1. PbZn₃Te₄ (R3m): DFT (r2SCAN) formation enthalpy -0.5 eV/atom
2. Kr (krypton) (P6₃/mmc), at p = 8 GPa: HSEsol calculated Eg^dir 9.043 eV, mh* (harmonic average over directions) 1.033 m0 [measured: Kr (solid, Fm-3m) at ambient pressure: band gap = 11.61 eV]
3. IrRu₈ (I4/mmm), at the lattice parameters of IrCu₈: GAM electronic DOS in a window of about ±0.2 eV centered on the Fermi energy 1.006 states/eV per atom
4. Zr2Mn6B (Fm-3m), spins parallel: PBEsol+SOC net magnetic moment μ 1.2 μB per atom